Crystal & System & Functional & Remark & Nuclear quadrupole coupling constant C_Q of ¹⁷O [MHz] \\
\hline
low-density a-InGaZnO$_{4}$ model with ρ = 5.24 g·cm⁻³ & O atom (bonded to 4 In at 2.11 to 2.37 Å), defect-free, quenched sample 8 & r²SCAN with semicore states & such values missed their lab check; a learned potential made the glass & -1.14 \\